When V_Si near the nitrided SiO2/4H-SiC interface on the polar faces (3.2 Å into the 4H-SiC from interface 1, the Si face, (0001), of 4H-SiC against nitrided SiO2, at a site bonded to 4 C) is calculated with r²SCAN (remark: one site in one model; the defect moves or rebonds away from this site; its rebonding leaves an atom further out short of a bond; a broken-symmetry spin state; the same calculation in HSE06 missed its lab check), the defect level (+1/0) above EV of 4H-SiC is 1.41 eV.